CuS<sub>2</sub> (space group Pnnm), (101) face by r2SCAN+rVV10 => surface energy γ 0.5 J/m2
NbSe<sub>2</sub> (space group R-3m) by r2SCAN+D4, with independent particles => k (film, λ = 248 nm) 2.13, n<sub>film</sub>(248 nm) 2.80